| formula | space group | system | method | remark | electron affinity [eV] |
|---|---|---|---|---|---|
| SiSe2 | I-42d | (110) surface, 8.5 Å film | HSE06@PBE | - | 4.02 |
| Ga2TeSe | P63mc | sheet, 2 layers | PBE+D3 | doubtful | 3.85 |
| Pb4SnTe5 | R-3m | (11-20) slab, film thickness 9.1 Å | PBEsol | - | 3.97 |
| ordered Hf0.5Ti0.5S2 | - | neutral Hf_Ti center in a sheet, supercell size: 36 atoms | HSE06 | - | 5.34 |